Computed values

Compound & Space group & Functional & Atomic volume [Å3/atom] \\
\hline
Ni₈Pd & I4/mmm & r2SCAN+rVV10 & 11.0 \\